Computed values

According to DFT-LDA, orthorhombic AlGaSc₂ (space group Amm2, #38) (remark: doubtful: it includes the strain energy of another functional's geometry) has an energy of mixing from ScGa and ScAl in the Cmcm structure of 8.466 meV/atom.